Compound; Symmetry; System; Method; Result
sodium hexahydroxostannate(10-11) surface; R-3; outermost layer OH, subsurface Na; r2SCAN+rVV10; "outer atoms move out from slab middle (O) -0.06 Å; outer atoms move out from slab middle (H) 0.49 Å"
Hf1 N2 Sc1(10-14) surface; R-3m; outermost layer Hf1 N2 Sc1, subsurface Hf1 N2 Sc1; r2SCAN meta-GGA; "outer atoms move out from slab middle (N) 0.01 Å; outer atoms move out from slab middle (Sc) -0.07 Å; outer atoms move out from slab middle (Hf) -0.11 Å"
Bi1 In1 S1(40-1) surface; C2/m; outermost layer Bi, subsurface InS; r2SCAN+rVV10; outer atoms move out from slab middle (Bi) -0.07 Å
Ce1 Sn3(111) surface; Pm-3m; outermost layer Ce1 Sn3, subsurface Ce1 Sn3; r2SCAN meta-GGA; "outer atoms move out from slab middle (Ce) -0.17 Å; outer atoms move out from slab middle (Sn) 0.02 Å"
Be1 In1 La3 S7(10-10) surface; P63; outermost layer a half-occupied layer of In, subsurface S; r2SCAN meta-GGA; outer atoms move out from slab middle (In) -0.47 Å
C11H18CdO10; P-1; (100) surface, ending in O (out of H2O) over H (out of CH2), H (out of HO), CO2 (out of CHO2), H (out of CHO2), O (out of HO), CH (out of CH2), 2 H (out of H2O) and 2 C; r2SCAN+rVV10; outer atoms move out from slab middle (O) -1.40 Å
hP12-WB2; P63/mmc; (10-12) surface, ending in W over B; r2SCAN meta-GGA; outer atoms move out from slab middle (W) -0.28 Å
Ni1 Sn1 Y1(10-10) surface; P-62m; outermost layer a half-occupied layer of Ni1 Sn1 Y1, subsurface Sn; r2SCAN meta-GGA; "outer atoms move out from slab middle (Sn) 0.12 Å; outer atoms move out from slab middle (Ni) -0.29 Å; outer atoms move out from slab middle (Y) -0.21 Å"
Ge1 Yb2(210) surface; Pnma; outermost layer Ge, subsurface Yb; r2SCAN meta-GGA; outer atoms move out from slab middle (Ge) -0.17 Å
Ba3Ge2B6O16; P-1; (011) surface, ending in half a plane of Ba over B; r2SCAN meta-GGA; outer atoms move out from slab middle (Ba) -0.21 Å
Au1 K1 S5(010) surface; Ibam; outermost layer a half-occupied layer of K, subsurface AuS2; r2SCAN meta-GGA; outer atoms move out from slab middle (K) -0.66 Å
CoAuS2; R-3m; (01-15) surface, ending in half a plane of Au over S; r2SCAN meta-GGA; outer atoms move out from slab middle (Au) -0.85 Å
Ca2 Ge1 Ir2(001) surface; C2/c; outermost layer a half-occupied layer of Ge, subsurface Ca; r2SCAN meta-GGA; outer atoms move out from slab middle (Ge) -0.23 Å
Ba3 O6 Sc2(101) surface; I4/mmm; outermost layer ScO, subsurface O; r2SCAN meta-GGA; "outer atoms move out from slab middle (Sc) -0.16 Å; outer atoms move out from slab middle (O) 0.05 Å"
Cd2 Mg1 Te3(010) surface; Cc; outermost layer MgCdTe2, subsurface Cd2Te2; r2SCAN+rVV10; "outer atoms move out from slab middle (Te) 0.22 Å; outer atoms move out from slab middle (Cd) -0.57 Å; outer atoms move out from slab middle (Mg) -0.54 Å"
bcc vanadium(100) surface; -; outermost layer V, subsurface V; r2SCAN meta-GGA; outer atoms move out from slab middle (V) -0.17 Å